First-principles data

Bi14MoO24 (P1), interstitial N / the study of a defect (r²SCAN, against HSE06's band edges) / defect formation energy at mid-gap under the most favorable growth conditions 4.02 eV / ΔEf of the interstitial (EF at mid-gap, μ of the pure element) 2.99 eV